Eliashberg theory (on r2SCAN's linear response, with PBEsol's spin-orbit correction) predicts that Ta2Cr3Si (P63/mmc) has an electronic heat capacity coefficient calculated with r2SCAN, after any correction for spin-orbit interaction of 5.02 mJ/(mol K²), an anisotropic Eliashberg Tc (r2SCAN, with any spin-orbit correction) of 0.0 K, an electron-phonon coupling strength of 0.18, a superconducting critical temperature Tc (isotropic Migdal–Eliashberg, r2SCAN, with any spin–orbit coupling correction) of 0.0 K, a r2SCAN λ⟨ω²⟩ with spin-orbit correction where applied of 164 meV² and a logarithmic average phonon frequency ω_log of 25.3 meV.